{"formula": "gallium antimonide", "experimental value": "bulk modulus = 56.3 GPa (zincblende)", "xc": "r²SCAN", "bulk modulus K [GPa]": 52}
{"formula": "trigonal HgZnSeTe", "sg": "P3m1", "xc": "GGA-PBE", "bulk modulus K [GPa]": 43}